Formula  Symmetry  Theory  Result
MnK2S2  Ibam, orthorhombic  r²SCAN+rVV10  Vzz(K) -1.32 ×10²¹ V/m²; K-site field-gradient asymmetry parameter 0.12; K quadrupolar coupling magnitude 1.92 MHz; frequency of the uppermost K NQR line 0.964 MHz; Vzz(Mn) -1.80 ×10²¹ V/m²; Mn-site field-gradient asymmetry parameter 0.33
AlRhCa  Pbcm, orthorhombic  r2SCAN  electronic DOS at the Fermi energy 0.52 per eV per atom